Computed values

MnPt2Zn [R-3m] by SOGGA11 -> net spin moment 0.00 μB per atom